Calculated properties

Ni3Ge4 [C2/m]
functional: DFT-LDA
density of states within about 0.2 eV of the Fermi level: 0.407 states/eV per atom